Within rev-vdW-DF2, B4 ZnO is found to have a density of 5.567 g/cm³, a mean distance to the nearest neighbour of 1.989 Å, a lattice constant a of 3.261 Å, a lattice constant c of 5.273 Å and a shortest distance from Zn to another atom of 1.989 Å. In the lab, it shows a density of 5.606 g/cm³ (bulk) and a = 3.25, c = 5.21 Å (wurtzite, 300 K). TaMo3S6Se2 [Imm2] was studied in AM05 (remark: doubtful: it includes the strain energy of another functional's geometry), where its formation energy equals -0.94 eV per atom. anatase TiO2 [I41/amd] (-3% biaxial strain in the (100) plane) was studied in optB86b-vdW, where its mean electron effective mass equals 0.55 electron masses. Experimentally, unstrained TiO2 (anatase, I41/amd) has an electron mass of 1 m_e (smallest effective mass, slightly oxygen-deficient). Within PET-OMAD-S (machine-learned potential), TiSiC2 [P6_3mc, No. 186] is found to have an elastic constant C44 of 49.78 GPa, a Poisson's ratio (Hill average) of 0.309, a longitudinal speed of sound in a polycrystal of 8.926 km/s, a transverse speed of sound in a polycrystal of 4.692 km/s and an elastic Debye temperature of 689.5 K. Within MACE-MPA-0 (machine-learned potential), GaScCu2O4 [P-31m, No. 162] is found to have a shear modulus (Hill average) of 47.25 GPa, a Young's modulus (Hill average) of 126.6 GPa, a highest zone-centre vibration of the computed cell of 702.2 cm⁻¹ and an energy relative to the P-3m1 order of 8.221 meV/atom. ScAlO3 [R32] was studied in DFT-PBE (remark: doubtful), where its hole mass (harmonic mean over directions) equals 1.808 m_e. Within DFT-PBEsol, Ti2SnPbO6 [P4/mmm, No. 123] is found to have a volume of 12.0 Å³ per atom. Ga3PtSm [I-4m2, No. 119] was studied in DFT-PBEsol (remark: not the ground state), where its formation energy equals -0.69 eV per atom. Within r²SCAN+rVV10, ZrV3O8 [C2/m] (-3% uniaxial strain along [010]) is found to have a net magnetic moment of 0.25 μB per atom. Within PET-OMat-S (machine-learned potential), ZrCaTe3 [P6_3/mmc, No. 194] is found to have a lowest optical phonon at the zone centre (negative if imaginary) of -133.7 cm⁻¹. Pt6MoNb [P-6m2, No. 187] (uniaxially strained by +1% along [0001]) was studied in DFT-PBEsol, where its calculated band gap equals 0.00 eV. Al2Cu2Ag2Au3 [P3m1, No. 156] (fixed Au3Ag2Cu2In2 cell) was studied in DFT-PBE, where its density of states within about 0.2 eV of the Fermi level equals 0.291 states/eV per atom. Sn2TiO6 [C2, No. 5] was studied in DFT-PBEsol, where its density equals 5.481 g/cm³, its mean distance to the nearest neighbour equals 1.920 Å, its lattice constant a equals 10.08 Å, its lattice constant b equals 4.022 Å, its lattice constant c equals 6.147 Å and its β of the conventional cell equals 112.0 °. Within DFT-PBEsol, a two-dimensional structure of WTaSe4 is found to have a density of states within about 0.2 eV of the Fermi level of 0.537 states/eV per atom. Within DFT (LDA), ordered TiGe0.5Si1.5 [P2/c, No. 13] ((001) plane strained biaxially by +2%, remaining dimensions unchanged) is found to have a calculated band gap of 0.00 eV. Within PET-MAD-S 1.6 (machine-learned potential), TiNbSi2 [Immm] (+0.5% biaxial strain in the (001) plane) is found to have a volume of 15.2 Å³ per atom.